| compound | case | theory | remark | result |
|---|---|---|---|---|
| the reaction SiF2I2* → SiF2I* + I* on Si-terminated tetragonal WSi2(112) | - | RPBE//rev-vdW-DF2 | the reactant is unbound in this method, so this means little | activation barrier from the adsorbed reactant 0.31 eV |
| surface reaction CH₃OH_ads → CH₃O_ads + H_ads on CoSi(100), Co/Si termination | - | RPBE//rev-vdW-DF2 | - | activation barrier from the adsorbed reactant 0.89 eV; energy of the transition state relative to the gas-phase reactant 0.62 eV |
| splitting of chemisorbed AlBrI into adsorbed AlI and a bromine adatom on Al-terminated Al₃Ta(110) | - | RPBE//rev-vdW-DF2 | - | activation barrier from the adsorbed reactant 0.45 eV |
| reaction Pt(CH₃)(CO)₂* → Pt(CO)₂* + CH₃* on Si-terminated PtSi(011) (axes b < a < c) | - | optB88-vdW//rev-vdW-DF2 | the same calculation in rev-vdW-DF2 missed its lab check | activation barrier from the adsorbed reactant 0.16 eV |
| NH₂N* dissociation to NHN* + H* at the (111) surface of rhodium | - | RPBE//rev-vdW-DF2 | - | activation barrier from the adsorbed reactant 1.41 eV |
| scission of chemisorbed RuF₃ into adsorbed RuF₂ and adsorbed F on CsCl-type RuSi(110) with Ru/Si termination | - | optB88-vdW//rev-vdW-DF2 | the same calculation in rev-vdW-DF2 missed its lab check | activation barrier from the adsorbed reactant 0.22 eV |
| reaction Al(CH3)2Cl* → Al(CH3)Cl* + CH3* on Al/Co-terminated CoAl(110) precovered with 1.9 (EtCp) per nm² | A = 1.6 nm² | rev-vdW-DF2 | this method missed its lab check on clean surfaces' barriers; the program warned about an electronic state; it may split as it lands | activation barrier from the adsorbed reactant 0.36 eV |
| decomposition of adsorbed BH₂N(CH₃)₂ to adsorbed N(CH₃)₂ and adsorbed BH₂ on the W(110) surface | - | RPBE//rev-vdW-DF2 | the barrier may be too low, as DFT didn't follow the whole path | activation barrier from the adsorbed reactant 1.09 eV; energy of the transition state relative to the gas-phase reactant -0.50 eV |
| COOH* dissociation to COH* + O* at the (111) surface of copper | - | r2SCAN+rVV10//rev-vdW-DF2 | the same calculation in rev-vdW-DF2 missed its lab check; probably too high; only an estimate, as no saddle converged | activation barrier from the adsorbed reactant 2.08 eV |
| Mo(NH₃)(PF₃)* → Mo(PF₃)* + NH₃* on the Mo/N-terminated β-Mo₂N(001) surface | - | rev-vdW-DF2 | this method missed its lab check | activation barrier from the adsorbed reactant 0.43 eV |
| Ru(CH₂)* → Ru* + CH₂* on the Ru(0001) surface | - | r2SCAN+rVV10//rev-vdW-DF2 | the same calculation in rev-vdW-DF2 missed its lab check | activation barrier from the adsorbed reactant 0.22 eV |
| the reaction CH2N* → CH2* + N* on Si-terminated IrSi(011) (axes b < a < c) | - | rev-vdW-DF2 | this method missed its lab check | activation barrier from the adsorbed reactant 1.86 eV |
| CH₃CH₂OH* dissociation to CH₂CH₂OH* + H* at the (110) surface of molybdenum | - | optB88-vdW//rev-vdW-DF2 | the same calculation in rev-vdW-DF2 missed its lab check | activation barrier from the adsorbed reactant 0.71 eV; energy of the transition state relative to the gas-phase reactant -0.25 eV |
| the reaction C2H5* → CH3* + CH2* on Si-terminated C54-TiSi2(111) | - | rev-vdW-DF2 | this method missed its lab check | activation barrier from the adsorbed reactant 1.91 eV |
| CH₃CO* dissociation to CH₃C* + O* at the (211) surface of iridium | - | r2SCAN+rVV10//rev-vdW-DF2 | the same calculation in rev-vdW-DF2 missed its lab check | activation barrier from the adsorbed reactant 1.19 eV |
| splitting of chemisorbed SiF₂I into adsorbed SiFI and a fluorine adatom on Si-terminated CoSi₂(111) | - | rev-vdW-DF2 | this method missed its lab check | activation barrier from the adsorbed reactant 0.54 eV |
| reaction Ti(C₆H₆)* → Ti* + C₆H₆* on Al-terminated Al₃Ti(110) | - | RPBE//rev-vdW-DF2 | the saddle has no imaginary mode on a rigid slab | activation barrier from the adsorbed reactant 2.02 eV |
| the reaction (Cp)* → cyclo[CCHCHCHCH]* + H* on Si-terminated TiSi(210) (axes b < c < a) | - | rev-vdW-DF2 | this method missed its lab check | activation barrier from the adsorbed reactant 1.41 eV |
| reaction Ti(N(CH3)2)(NH)* → Ti(N(CH3)2)* + NH* on N/Ti-terminated TiN(100) | - | rev-vdW-DF2 | this method missed its lab check; the saddle has no imaginary mode on a rigid slab | activation barrier from the adsorbed reactant 2.70 eV |
| the reaction Ta((CH3)3CN)(N(CH3)2)3(NH2)* → Ta((CH3)3CN)(N(CH3)2)3(NH)* + H* on N-terminated ε-TaN(10-11) | - | optB88-vdW//rev-vdW-DF2 | the same calculation in rev-vdW-DF2 missed its lab check | activation barrier from the adsorbed reactant 0.79 eV |
| H₂(ads) → 2 H(ads) on mixed-terminated (Si/Ti) Ti₅Si₃(0001) | - | r2SCAN+rVV10//rev-vdW-DF2 | the same calculation in rev-vdW-DF2 missed its lab check; run without spin, with rev-vdW-DF2's change with spin added; the program warned about an electronic state; the saddle is mainly another motion than the bond's breaking | activation barrier from the adsorbed reactant 0.10 eV; energy of the transition state relative to the gas-phase reactant -0.32 eV |
| HCOO* dissociation to CO₂* + H* at the (111) surface of nickel | - | optB88-vdW//rev-vdW-DF2 | the same calculation in rev-vdW-DF2 missed its lab check | activation barrier from the adsorbed reactant 1.11 eV |
| reaction Al(Cp)* → Al* + (Cp)* on Al/Ni-terminated NiAl(110) | - | r2SCAN+rVV10//rev-vdW-DF2 | the same calculation in rev-vdW-DF2 missed its lab check | activation barrier from the adsorbed reactant 1.89 eV; energy of the transition state relative to the gas-phase reactant -0.98 eV |
| elementary step Al(CH₃)Cl* → AlCl* + CH₃* on Al-terminated γ-phase TiAl(110) | - | r2SCAN+rVV10//rev-vdW-DF2 | the same calculation in rev-vdW-DF2 missed its lab check; the slab's lower magnetic state isn't used; the top lies below the separated reactants or products | activation barrier from the adsorbed reactant 0.40 eV |
| reaction AlCpI* → Al(Cp)* + I* on Al/Sc-terminated Al3Sc(111) | - | optB88-vdW//rev-vdW-DF2 | the same calculation in rev-vdW-DF2 missed its lab check | activation barrier from the adsorbed reactant 0.02 eV |
| reaction Ru(acac)3* → Ru(acac)2* + acac* on Al-terminated RuAl(100) precovered with 1.2 acac per nm² | 1.61 nm² cell, acac: acetylacetonate | rev-vdW-DF2 | this method missed its lab check on clean surfaces' barriers; the path may rise further; only an estimate, as no saddle converged | activation barrier from the adsorbed reactant 0.03 eV |
| dissociation of adsorbed CH₃C(CH₃)N into CH₃C(CH₂)N* and H* on Al-terminated θ-CuAl₂(001) | - | RPBE//rev-vdW-DF2 | - | activation barrier from the adsorbed reactant 0.93 eV |
| breakdown of Al(CH₃)Cl₂ already adsorbed on Al/Rh-terminated RhAl(110) into AlCl₂* and CH₃* | - | optB88-vdW//rev-vdW-DF2 | the same calculation in rev-vdW-DF2 missed its lab check | activation barrier from the adsorbed reactant 0.30 eV; energy of the transition state relative to the gas-phase reactant -1.50 eV |
| the reaction CH3OH* → CH3O* + H* on Si-terminated tetragonal MoSi2(112) | - | r2SCAN+rVV10//rev-vdW-DF2 | the same calculation in rev-vdW-DF2 missed its lab check | activation barrier from the adsorbed reactant 0.48 eV; energy of the transition state relative to the gas-phase reactant -0.35 eV |
| hydrogen loss from adsorbed CHCHCHCHCH (CHCHCHCHCH* → CHCHCHCCH* + H*) on the Ni/Si-terminated NiSi(010) slab with bulk axes b < a < c | - | RPBE//rev-vdW-DF2 | the surface itself rearranges | activation barrier from the adsorbed reactant 1.22 eV |
| decomposition SiHF₃* → SiF₃* + H* over Ni-terminated δ-Ni₂Si(100), indexed with b < a < c | - | RPBE//rev-vdW-DF2 | it probably has a faster way to split | activation barrier from the adsorbed reactant 0.00 eV; energy of the transition state relative to the gas-phase reactant -0.42 eV |